elementary step MoN(CO)3* → Mo(CO)3* + N* over Mo/N-terminated β-Mo2N(001); optB88-vdW//rev-vdW-DF2 (remark: the same calculation in rev-vdW-DF2 missed its lab check); Ea from the adsorbed reactant 0.46 eV
hydroxylated (101) face of α-cristobalite SiO2 with 4.9 OH nm⁻² present as single silanols, band of the O-H stretch of hydrogen-bonded OH bonded to Si (the lower in wavenumber of 2 such; one mode per cell) at the reacting site after the step O-SiH2I* + H2O → O-SiH2(OH)* + HI (earlier: SiH2I2 binds at O-H and loses I as HI), 1.6 nm² per periodic cell; rev-vdW-DF2 (remark: not checked against measurements; the product may have lower forms); IR intensity per cell from the dynamic dipole normal to the surface 170 km/mol
surface formed when 6.8 Cl atoms per nm² are added to clean Si(100) with p(2×2) dimer buckling, recoil ejection of SiCl from the surface, individual trajectory after a 9.526 eV surface-normal kick toward the vacuum on SiCl as a whole, linked to the slab by 3 Si–Si bonds, its Si located 1.94 Å below the uppermost atom, 1.18 nm² cell at 0 K; r²SCAN molecular dynamics; kinetic energy of the SiCl centre-of-mass motion normal to the surface after 120.14 fs 0.83 eV; kinetic energy of the SiCl centre-of-mass motion normal to the surface after 153.33 fs 0.59 eV
bare W(110), bis(cyclopentadienyl)dimethylhafnium adsorbed on a full inhibitor layer of butanethiol (bound by BuSH → C4H9* + S* + ½ H2; 2.7 per nm²), less one molecule per cell,, 1.48 nm² cell; optB88-vdW//r²SCAN+rVV10 (remark: not checked against measurements); molecular adsorption energy, E(surface + molecule) − E(surface) − E(molecule) -1.35 eV
loss of Cl⁻ from CrCl4 on gas-phase electron attachment to leave neutral CrCl3; r²SCAN-D4//ωB97X-D3(BJ) (remark: not checked against measurements); Eth (thermochemical, 0 K) -0.59 eV
gas-phase ion-pair formation e⁻ + PCl2(OtBu) → PCl(OtBu)⁺ + Cl⁻ + e⁻; ωB97M-V//ωB97X-D3(BJ) (remark: not checked against measurements); Eth (thermochemical, 0 K) 6.92 eV
the gas-phase reaction BiH2(NHtBu) → BiH2 + NHtBu; PBE0-D3(BJ); length of the Bi-N bond to the dissociating ligand before dissociation 2.140 Å; Wiberg-Mayer bond order to the leaving group (total) 0.89; relaxed force constant of the breaking bond 207 N/m; total Bader charge of the departing ligand in the reactant complex -0.45 e; De to unrelaxed fragments 209 kJ mol⁻¹
loss of one Br atom from adsorbed AlHBr to the Mo(110) surface, leaving AlH* and Br*; harmonic transition-state theory on rev-vdW-DF2 (remark: this method missed its lab check on barriers; a bond is so stretched that an adsorbate may be little more than its pieces; no saddle, as the path falls straight to the products); base-10 logarithm of the forward reaction rate constant in s⁻¹ at 200 °C 13.0; base-10 logarithm of the forward reaction rate constant in s⁻¹ at 300 °C 13.1; base-10 logarithm of the forward reaction rate constant in s⁻¹ at 400 °C 13.0
O2* on Rh(111); rev-vdW-DF2 (remark: some starts fell apart, so it may be short-lived); nearest surface Rh distance from adsorbate O 1.96 Å; O–O bond length in the adsorbate 1.43 Å
V_O in a-In-Ga-Zn-O (In:Ga:Zn = 5:1:3); HSE06 + transition-state theory with r²SCAN prefactors (remark: a learned potential made the glass; not checked against measurements); sample-to-sample σ of the diffusion activation energy Ea(D), charge +2, temperature range 100–400 °C 0.23 eV
amorphous InGaZnO4 with 6.9 OH/nm², reaction O-H* + Ru(EtCp)2 → O-Ru(EtCp)* + EtCpH (Ru(EtCp)2 = bis(ethylcyclopentadienyl)ruthenium) at a full inhibitor layer of (dimethylamino)trimethylsilane (bound by SiMe3(NMe2) + H* → SiC3H9* + C2H7N; 3.4 per nm²), less one molecule per cell,, 1.16 nm² slab cell, gas phase at 10 Pa; transition-state theory on r²SCAN+rVV10 (remark: not checked against measurements; one patch of a glass that a learned potential made; the slab has a lower form; with estimated vibrations); log10(r_net / s⁻¹) per site at 150 °C, competing reactions neglected -41.9; log10(r_net / s⁻¹) per site at 250 °C, competing reactions neglected -34.2; log10(r_net / s⁻¹) per site at 350 °C, competing reactions neglected -29.0
amorphous HfO2 with 6.7 OH/nm², reaction [C6H5N]H* + Hf(NMe2)4 → [C6H5N]Hf(NMe2)3* + HNMe2 (Hf(NMe2)4 = tetrakis(dimethylamido)hafnium) at a full inhibitor layer of aniline (bound by aniline + OH* → C6H6N* + H2O; 4.2 per nm²), in-plane cell area 1.19 nm²; r²SCAN+rVV10 (remark: not checked against measurements; one patch of a glass that a learned potential made); overall reaction energy, separated reactants to separated products 1.03 eV
amorphous Al2O3, one He atom, at one cell's bottleneck, in a ring of 5 Al and 5 O atoms, centred 1.76 Å from the nearest atom of the undisturbed glass, closest contact He to Al 1.86 Å; PBE0-D3(BJ) on r²SCAN+rVV10 geometries (remark: not checked against measurements; a learned potential made the glass); permeation barrier (highest point on the lowest-barrier path through the glass, relative to the free gas) 1.33 eV; diffusion barrier (highest point on the lowest-barrier path through the glass, relative to the lowest-energy site) 1.24 eV
gas-phase dissociative electron attachment e⁻ + AlMe2(SiMe3) → AlMe2⁻ + SiMe3; B2GP-PLYP-D3(BJ)//ωB97X-D3(BJ) (remark: not checked against measurements); Eth (thermochemical, 0 K) 2.10 eV
amorphous In-Ga-Zn oxide (In:Ga:Zn = 4:1:1), O atom (bonded to 4 In; 3.56 Å from the defect) at an O vacancy (charge +2; the missing O was bonded to 3 In and 1 Zn; nearest metals In at 2.3 Å, In at 2.4 Å, In at 2.4 Å, Zn at 2.7 Å and Ga at 3.6 Å); r2SCAN meta-GGA (remark: not checked against measurements; a learned potential made the glass; includes a lasting rearrangement of the glass; without the cell's charged background, about 0.2 eV higher per unit of positive charge; with the core hole its sign may differ); initial-state O 1s binding energy relative to the average for oxygen in the defect-free film 0.16 eV; O 1s binding energy shift without final-state effects, relative to the same atom in the absence of the defect -0.02 eV
gaseous Ru(C2Me2)(CO)3, name: (2-butyne)tricarbonylruthenium; binary-encounter-Bethe (BEB) theory on Hartree-Fock orbitals with an ωB97M-V threshold (remark: not checked against measurements; Hartree-Fock's electronic state may differ from DFT's); total electron ionization cross section at 10 eV 0.506 Å²; total electron ionization cross section at 12 eV 1.43 Å²; total electron ionization cross section at 15 eV 3.11 Å²; total electron ionization cross section at 20 eV 6.86 Å²; total electron ionization cross section at 30 eV 13.7 Å²; total electron ionization cross section at 50 eV 20.0 Å²